Task: estimate the r²SCAN ΔSCF on r²SCAN+rVV10 geometries result for an O atom (in a molecule with no bond to the surface; bonded to C; one of 6 alike) of intact adsorbed dicobalt hexacarbonyl tert-butylacetylene on amorphous SiO2 with a surface OH density of 4.1 nm⁻² (coverage = 0.69/nm2) (remark: not checked against measurements; one small patch, and a learned potential made the glass; the surface is metastable, as it has a lower form).
Answer: initial-state part of the O 1s shift (relative to O bonded to C in gaseous CCTBA) 0.00 eV

Q: What does r²SCAN ΔSCF on r²SCAN+rVV10 geometries give for an O atom (in C12H10Co2O6; bonded to C; one of 3 alike) of reacted dicobalt hexacarbonyl tert-butylacetylene (rearranged) on clean m-HfO2(-111) (coverage = 0.76/nm2) (remark: not checked against measurements; other products may be lower)?
A: The initial-state part of the O 1s shift (relative to O bonded to C in gaseous CCTBA) is 0.89 eV.

Q: What does r²SCAN ΔSCF on r²SCAN+rVV10 geometries give for a surface O atom (bonded to 2 La, and to Ti of the adsorbate; 0.1 Å below the adsorbate-free surface's top heavy atom) beside the adsorbed product of the step O-H* + Ti(NMe2)4 → O-Ti(NMe2)3* + HNMe2 on hydroxylated hexagonal La2O3(0001), with 10.0 OH per nm² (coverage 0.83 per nm²) (remark: its lab check passed, but had no case like this; one of several forms of this termination; the surface is metastable, as it has a lower form; the substrate's O line converged slowly; the product may have lower forms)?
A: The initial-state O 1s chemical shift referenced to the substrate signal is 0.69 eV.

Task: estimate the r²SCAN ΔSCF on r²SCAN+rVV10 geometries result for an O atom (bonded to Mo) of intact adsorbed MoO2Cl2 on clean In0.5Ga0.5As(110) surface (coverage = 0.69/nm2) (remark: not checked against measurements; the alloy is an ordered stand-in).
Answer: O 1s CLS in the initial-state approximation, relative to O bonded to Mo in isolated MoO2Cl2 molecules -0.22 eV